r2SCAN+rVV10 run on rhombohedral MoS2, Er at the Mo position finished: unpaired electrons outside 4f shells (charge -1) = 0.0, unpaired electrons outside 4f shells (charge -2) = 1, unpaired electrons outside 4f shells (charge -3) = 0.0